PET-OMAD-S (machine-learned potential) run on In5NAs3Sb [R3m] (remark: without LO-TO splitting) finished: ω_max(Γ) = 493 cm-1
Stillinger-Weber (force field) run on tetragonal Hg2Zn3S4Se [I-4m2] (remark: without LO-TO splitting) finished: ω_max(Γ) = 440 cm-1
MACE-MPA-0 (machine-learned potential) run on tetragonal Cu8As [I4/mmm] (remark: without LO-TO splitting) finished: ω_max(Γ) = 199 cm-1
PBEsol run on trigonal RaAs2O6 [P-31m] (remark: without LO-TO splitting) finished: ω_max(Γ) = 716 cm-1
PET-OMat-S (machine-learned potential) run on trigonal CoAu2AgIn [P3m1] (remark: without LO-TO splitting) finished: ω_max(Γ) = 187 cm-1
PBEsol run on rhombohedral La2ZnPtO6 [R-3] (remark: without LO-TO splitting) finished: ω_max(Γ) = 650 cm-1
PBEsol run on Mn2Fe2Co3 [Imm2] (remark: doubtful; without LO-TO splitting) finished: ω_max(Γ) = 264 cm-1
PBEsol run on tetragonal MoNiAu2 [P4mm] (remark: without LO-TO splitting) finished: ω_max(Γ) = 256 cm-1